compound  space group  system  functional  remark  formation energy [eV per atom]  lab value
NaIn  R-3m  -  PBE+D3(BJ)  -  -0.07  -
VFeSb  F-43m  -  r²SCAN  -  -0.12  -
TaCu  R-3m  -  PBE  -  0.27  -
ordered Ba0.5Sr0.5ZrO3  Fm-3m  -  PBEsol  -  -3.39  -
Ni3Sn  Pmmn  -  PBEsol  -  -0.23  Ni3Sn (P63/mmc): formation enthalpy = -97.3 kJ/mol (298 K)
TlHgCl3  Pm-3m  -  r²SCAN  -  -0.88  -
corundum-type Mg4Ta2O9  P-3c1  -  PBEsol  -  -2.93  -
GaVC2  P63mc  -  PET-OMat-S (machine-learned potential)  -  0.38  -
TaSi  Cmmm  -  PBEsol  -  -0.30  -
TeMoSe6  P4/mmm  -  PBE  -  0.44  -
ordered Cs0.5Rb0.5GaBr0.5Cl2.5  Imm2  -  MACE-MPA-0 (machine-learned potential)  doubtful: it relaxed to a cell whose proportions differ from the given one's by over 8%  -1.49  -
ordered Ta0.25Nb0.75As0.5P0.5  Cm  -  PBEsol  -  -0.90  -
YGaAl6N8  Pm  -  PBEsol  -  -1.32  -
ordered Mg0.125Cd0.375Zn0.5O  P3m1  -  MACE-MPA-0 (machine-learned potential)  -  -1.53  -
ordered MoSe0.5Te1.5  P-3m1  P-3m1 order with 5% unlike pairs  LDA  -  -0.30  -
SnWS4  -  ultrathin sheet  PBEsol  doubtful: it includes the strain energy of another functional's geometry  -0.34  -
cubic BaZrO3  Pm-3m  started as R3m  PBEsol  -  -3.40  formation enthalpy = -1779.5 kJ/mol, or -3.6886 eV/atom (298 K)
K2NbBiO6  Fm-3m  -  PBEsol  -  -1.86  -
TiMoSi2  Pmm2  -  MS2  doubtful: it includes the strain energy of another functional's geometry  -0.30  -
Eu2MgB2O6  R-3m  -  PBE+U  -  -3.15  -
Tl4MnO4  P-1  -  PBE+U  -  -1.05  -
BaCo2Ge2O8  P1  -  PBE+U  -  -2.00  -
Ta2WNbSe8  P3m1  -  PBE+D3(BJ)  -  -0.75  -
YIn7N8  P4/mmm  -  PET-OMat-S (machine-learned potential)  -  0.00  -